With TM, we obtain for MgYAgCu (F-43m) a density of states within about 0.2 eV of the Fermi level of 0.770 states/eV per atom and a mean Fermi velocity of 4.736 10⁵ m/s. With HSE06, we obtain for orthorhombic Hf3WCN3 (Amm2) a density of states within about 0.2 eV of the Fermi level of 0.236 states/eV per atom. Calculations on tetragonal Cu5InP (P4/mmm) with HSE12+SOC yield a density of states within about 0.2 eV of the Fermi level of 0.206 states/eV per atom. Calculations on trigonal Sn3Ge2Si3 (P3m1) (under 1.5 GPa pressure) with r2SCAN yield a density of states within about 0.2 eV of the Fermi level of 0.148 states/eV per atom. With HSE06, we obtain for trigonal SrMgCu2Cd2 (P-3m1) a density of states within about 0.2 eV of the Fermi level of 0.361 states/eV per atom. Calculations on monoclinic Sn2SiGe2 (Cm) with r2SCAN yield a density of states within about 0.2 eV of the Fermi level of 0.026 states/eV per atom, a shear modulus (Hill average) of 40.09 GPa, a Young's modulus (Hill average) of 98.20 GPa, a Poisson's ratio (Hill average) of 0.225, a Vickers hardness (empirical estimate) of 6.053 GPa and a longitudinal speed of sound in a polycrystal of 4.706 km/s. With vdW-DF-cx, we obtain for tetragonal NbAu4 (I4/m) a density of states within about 0.2 eV of the Fermi level of 0.963 states/eV per atom. Calculations on TaNbMo4 (P-3m1) with r2SCAN+SOC yield a density of states within about 0.2 eV of the Fermi level of 0.455 states/eV per atom. Calculations on monoclinic KRbAuBr3I (Pm) with optB88-vdW yield a density of states within about 0.2 eV of the Fermi level of 0.379 states/eV per atom. Calculations on Sn4Si3C (P3m1) with GAM yield a density of states within about 0.2 eV of the Fermi level of 0.080 states/eV per atom. With WC, we obtain for PtPd2Cd (P4/mmm) (on the lattice of PtPd2In) a density of states within about 0.2 eV of the Fermi level of 0.916 states/eV per atom and a mean Fermi velocity of 3.452 10⁵ m/s. With LDA, we obtain for tetragonal Ru3Pt2Ni (P4/mmm) a density of states within about 0.2 eV of the Fermi level of 1.282 states/eV per atom. With PBEsol, we obtain for orthorhombic HfNi4Ga (Cmmm) a density of states within about 0.2 eV of the Fermi level of 0.647 states/eV per atom, a shear modulus (Hill average) of 90.09 GPa, a Young's modulus (Hill average) of 234.3 GPa, a Drude plasma energy (mean over directions) of 4.664 eV, a resistivity times mean free path, ρλ (mean over directions) of 9.667 10⁻¹⁶ Ω m² and a Poisson's ratio (Hill average) of 0.300. With r2SCAN+rVV10, we obtain for ScCo2BSi (I4mm) a density of states within about 0.2 eV of the Fermi level of 0.358 states/eV per atom. With LDA, we obtain for trigonal Ge3S2Se2Te2 (P3m1) (at the lattice parameters of Hf3S2Se2Te2) a density of states within about 0.2 eV of the Fermi level of 0.478 states/eV per atom. Calculations on hexagonal TiNbSnC (P63mc) with LDA yield a density of states within about 0.2 eV of the Fermi level of 0.535 states/eV per atom. Calculations on tetragonal HfPdCuGe2 (I-4m2) with HSE06 yield a density of states within about 0.2 eV of the Fermi level of 0.193 states/eV per atom. With AM05, we obtain for TiCo2P2 (P-3m1) a density of states within about 0.2 eV of the Fermi level of 0.732 states/eV per atom. With SCAN+rVV10, we obtain for Ag2CdGeS2Te2 (Fmm2) a density of states within about 0.2 eV of the Fermi level of 0.059 states/eV per atom. Calculations on tetragonal LaRh2Si2N (I4/mmm) (biaxial ε∥ = +1.5%, (100) plane) with r2SCAN yield a density of states within about 0.2 eV of the Fermi level of 0.347 states/eV per atom, an energy relative to the unstrained cell of 6.160 meV/atom and a mean in-plane stress, positive in tension of 4.112 GPa. With HSE06, we obtain for tetragonal Ti2Ni (I4/mmm) (biaxial ε∥ = +2.4%, (001) plane) a density of states within about 0.2 eV of the Fermi level of 0.502 states/eV per atom, a mean Fermi velocity of 5.023 10⁵ m/s, an energy relative to the unstrained cell of 9.674 meV/atom and a mean in-plane stress, positive in tension of 4.916 GPa. With PBEsol, we obtain for tetragonal FeSi2 (P4/mmm) a density of states within about 0.2 eV of the Fermi level of 0.400 states/eV per atom and a mean Fermi velocity of 2.454 10⁵ m/s. Calculations on SnPbGe3Si3 (Pm) (-1% biaxial strain in the (001) plane) with r2SCAN+SOC yield a density of states within about 0.2 eV of the Fermi level of 0.043 states/eV per atom. Calculations on tetragonal LaRuZnB2 (I-4m2) with HSE12s yield a density of states within about 0.2 eV of the Fermi level of 0.558 states/eV per atom, a shear modulus (Hill average) of 65.69 GPa, a Young's modulus (Hill average) of 164.5 GPa, an elastic constant C11 of 206.6 GPa, an elastic constant C12 of 55.76 GPa and an elastic constant C13 of 75.04 GPa. Calculations on Ta2VB4 (Immm) with r2SCAN yield a density of states within about 0.2 eV of the Fermi level of 0.338 states/eV per atom. With r2SCAN, we obtain for cubic Sr2Au (Fm-3m) (at the lattice parameters of Sr2Ir) a density of states within about 0.2 eV of the Fermi level of 1.002 states/eV per atom and a mean Fermi velocity of 3.987 10⁵ m/s. With r2SCAN, we obtain for Ba2Rh2Si3Ge3 (C2) (-2.25% uniaxial strain along [001]) a density of states within about 0.2 eV of the Fermi level of 0.403 states/eV per atom, an energy relative to the unstrained cell of 3.891 meV/atom and a uniaxial stress, positive in tension of -2.713 GPa. Calculations on monoclinic TaW2Nb (Pm) with r2SCAN yield a density of states within about 0.2 eV of the Fermi level of 0.729 states/eV per atom, a mean Fermi velocity of 5.693 10⁵ m/s, a Drude plasma energy (mean over directions) of 7.459 eV and a resistivity times mean free path, ρλ (mean over directions) of 6.793 10⁻¹⁶ Ω m². Calculations on monoclinic TaRh (P21/m) with optB86b-vdW yield a density of states within about 0.2 eV of the Fermi level of 0.693 states/eV per atom and a mean Fermi velocity of 4.512 10⁵ m/s. Calculations on A15 Mo3Sn with LDA yield a density of states within about 0.2 eV of the Fermi level of 0.587 states/eV per atom. Calculations on tetragonal PtAu (P4/nmm) with r2SCAN yield a density of states within about 0.2 eV of the Fermi level of 0.895 states/eV per atom, a mean Fermi velocity of 4.100 10⁵ m/s, a Drude plasma energy (mean over directions) of 5.940 eV, a Drude plasma energy (in the basal plane) of 6.422 eV, a Drude plasma energy (along c) of 4.832 eV and a resistivity times mean free path, ρλ (mean over directions) of 8.614 10⁻¹⁶ Ω m². Calculations on CrB-type YCo (Cmcm) with PBEsol yield a density of states within about 0.2 eV of the Fermi level of 0.948 states/eV per atom and a mean Fermi velocity of 1.703 10⁵ m/s.